monoclinic Ti3Ta2NbC6 in C2/m
functional: PW91
density of states within about 0.4 eV of the Fermi level: 0.315 states/eV per atom

monoclinic Si6C5Ge in Cm, S_C center (site 3 of 5), sublattice concentration 1/15
functional: r²SCAN
density of states within about 0.4 eV of the Fermi level: 0.116 states/eV per atom

rhombohedral TiMoC2 in R-3m, Cl_C center, sublattice concentration 1/14
functional: r²SCAN
density of states within about 0.4 eV of the Fermi level: 0.387 states/eV per atom

tetragonal Mo3Re in P4/mmm, Ta_Mo center (next to 8 Mo), with 8.33% tantalum
functional: r²SCAN
density of states within about 0.4 eV of the Fermi level: 0.719 states/eV per atom

trigonal Nb2W2S7Se in P3m1, W_Nb^× center (next to 6 S), 36-atom supercell
functional: DFT-LDA
remark: doubtful: the average over energy may be far from the value at the Fermi level itself, and can even change the other way
density of states within about 0.4 eV of the Fermi level: 0.330 states/eV per atom

TiTa2N3 in I4/mmm, neutral N vacancy (next to 5 Ta and 1 Ti), 30-atom cell
functional: r²SCAN
density of states within about 0.4 eV of the Fermi level: 0.365 states/eV per atom

cubic elemental potassium in Im-3m, V_K^× center, 32-atom supercell
functional: GGA-PBEsol
density of states within about 0.4 eV of the Fermi level: 0.788 states/eV per atom

Si3Ge2Sn in P3m1, neutral Si-on-Sn antisite, 24-atom cell
functional: RPBE
density of states within about 0.4 eV of the Fermi level: 0.068 states/eV per atom

W2MoGe2Si4 in Fmm2, neutral Ge vacancy, 27-atom cell
functional: GGA-PBEsol
density of states within about 0.4 eV of the Fermi level: 0.371 states/eV per atom

A15 Mo3Ge in Pm-3n, neutral Ge vacancy, 32-atom cell
functional: DFT-LDA
density of states within about 0.4 eV of the Fermi level: 0.490 states/eV per atom

metallic silver, Li_Ag center, with 6.25% lithium
functional: GGA-PBE
density of states within about 0.4 eV of the Fermi level: 0.260 states/eV per atom

rhombohedral BiRuO3 in R3c, Sn_Bi center, sublattice concentration 1/6
functional: DFT-LDA
remark: doubtful
density of states within about 0.4 eV of the Fermi level: 0.548 states/eV per atom

MoNbS2Se2 in P-6m2, Cl substituting for Se, 12.5% Cl
functional: GFN1-xTB (tight binding)
density of states within about 0.4 eV of the Fermi level: 0.455 states/eV per atom

monoclinic Si4GeSn3 in Cm, Sb_Ge center, sublattice concentration 1/4
functional: GGA-PBE
density of states within about 0.4 eV of the Fermi level: 0.139 states/eV per atom

Hf2Ti3N5 in R-3m
functional: GGA-PBEsol
density of states within about 0.4 eV of the Fermi level: 0.370 states/eV per atom

cubic iridium(IV) oxide in Pa-3
functional: MS2
density of states within about 0.4 eV of the Fermi level: 0.624 states/eV per atom

tetragonal RbAu4In2 in I4/mcm, Cs_Rb center, sublattice concentration 1/4
functional: r²SCAN
density of states within about 0.4 eV of the Fermi level: 0.325 states/eV per atom

orthorhombic Si7C6Ge in Imm2, In_Si center (site 3 of 4), with 14.3% indium
functional: GFN1-xTB (tight binding)
density of states within about 0.4 eV of the Fermi level: 0.148 states/eV per atom

InGa in Pm-3m
functional: r²SCAN
remark: doubtful
density of states within about 0.4 eV of the Fermi level: 0.464 states/eV per atom

monoclinic TiNbSe2Te2 in Pm
functional: PBE+D3(BJ)
density of states within about 0.4 eV of the Fermi level: 0.554 states/eV per atom

hexagonal VNbC2 in P-6m2
functional: GGA-PBEsol
density of states within about 0.4 eV of the Fermi level: 0.791 states/eV per atom
spin polarisation near the Fermi level: 1.42 %
largest spin moment on one atom: 0.237 μB

TaWS3Te in P3m1, Al substituting for W, 1 in 4
functional: rev-vdW-DF2
remark: doubtful
density of states within about 0.4 eV of the Fermi level: 0.488 states/eV per atom

RbWN2F in P4/mmm, C substituting for N, 25% C
functional: TPSS
density of states within about 0.4 eV of the Fermi level: 0.309 states/eV per atom

trigonal PdTeSe in P3m1, P_Se center (site 1 of 3), sublattice concentration 1/12
functional: optB88-vdW
density of states within about 0.4 eV of the Fermi level: 0.462 states/eV per atom

tetragonal LiFeP in P4/nmm, Co_Fe center, sublattice concentration 1/8
functional: vdW-DF-cx
density of states within about 0.4 eV of the Fermi level: 0.460 states/eV per atom

orthorhombic TiWSi4 in F222, V_Si^× center (next to 9 Si, 3 Ti and 2 W), 36-atom supercell
functional: PW91
density of states within about 0.4 eV of the Fermi level: 0.335 states/eV per atom

rhombohedral Ti6NbN7 in R-3m
functional: vdW-DF-cx
density of states within about 0.4 eV of the Fermi level: 0.427 states/eV per atom

trigonal Ta2VN3 in P3, Ti_Ta center (site 2 of 4), with 25% titanium
functional: DFT-LDA
density of states within about 0.4 eV of the Fermi level: 0.185 states/eV per atom

orthorhombic Re2AlB2 in Cmmm, V_B^× center, 25-atom supercell
functional: GGA-PBEsol
density of states within about 0.4 eV of the Fermi level: 0.302 states/eV per atom

orthorhombic Hf4ZrN5 in Immm, O_N center (site 3 of 3), with 10% oxygen
functional: PW91
density of states within about 0.4 eV of the Fermi level: 0.318 states/eV per atom

monoclinic AgCuNiSn in Pm, In_Ag center (next to 2 Ag, 2 Cu, 4 Ni and 4 Sn), with 25% indium
functional: rev-vdW-DF2
density of states within about 0.4 eV of the Fermi level: 0.407 states/eV per atom

hexagonal tungsten mononitride in P6_3mc
functional: GGA-PBEsol
density of states within about 0.4 eV of the Fermi level: 0.658 states/eV per atom